First-principles data

Task: estimate the PBEsol (partly with r2SCAN force constants) + T-matrix and Boltzmann transport result for Bi_{Mg} in MgO (magnesium oxide) in Fm-3m (charge +3, no free-carrier scattering, 1e20 defects/cm³) (remark: the same calculation in r2SCAN missed its lab check on dopants that give free carriers; the defect's scattering is probably a little low).
Answer: lattice thermal conductivity reduction at 300 K 41 % and extra thermal resistivity at T = 300 K 13 m K/kW

Task: estimate the r2SCAN + T-matrix and Boltzmann transport result for Ni_{i} in c-indium oxide (charge +2, 2 unpaired electrons, no free-carrier scattering, 1e20 defects/cm³) (remark: this method missed its lab check on dopants that give free carriers; the defect's scattering is probably a little low; leaves out scattering by the defect's spin or reorientation).
Answer: lattice thermal conductivity reduction at 300 K 15 % and extra thermal resistivity at T = 300 K 13 m K/kW